Calculated properties

Formula; Symmetry; Case; Functional; Result
SnGe11; #156; P substituting for Ge (site 10 of 11), 1 out of 44; GGA-PBE; "lattice constant a 4.143 Å; lattice constant c 20.20 Å; mean distance from the doped site to its 4 nearest neighbours 2.494 Å; change in volume per atom 0.086 %"
cotunnite-type CaH2; Pnma; Sc substituting for Ca, 1 in 8; r²SCAN; "lattice constant a 5.797 Å; lattice constant b 3.528 Å; lattice constant c 6.674 Å; mean distance from the doped site to its 9 nearest neighbours 2.196 Å; change in volume per atom -3.913 %"
ilmenite-type MnNiO3; #148; Cd substituting for Ni, 1 out of 8; GGA-PBEsol; "lattice constant a 4.887 Å; lattice constant c 13.48 Å; mean distance from the doped site to its 6 nearest neighbours 2.199 Å; change in volume per atom 3.057 %"
MoNiP2; #164; +0.8% biaxial strain in the (0001) plane, indexed on the ordered cell; GGA-PBEsol; "lattice constant a 3.336 Å; lattice constant c 5.497 Å"